DFT results

With PBE, we obtain for GeO<sub>12</sub>Si<sub>4</sub>Sn (C2, monoclinic) a mixing enthalpy with respect to C2 GeSi<sub>2</sub>O<sub>6</sub> and C2 SnSi<sub>2</sub>O<sub>6</sub> of 4.183 meV per atom.